Simulation summary

When CdI2-type PdTe2(0001) on rhombohedral LaAlO3(0001) is calculated with r2SCAN+rVV10 (remark: this method failed a lab check: work of separation), the work of separation per unit area is 0.35 J m-2.
We ran r2SCAN+rVV10 on NaCl-type PaN(111) on B1 MgO(100) (remark: this method failed a lab check: work of separation) and found that its work of separation per unit area is 1.15 J m-2.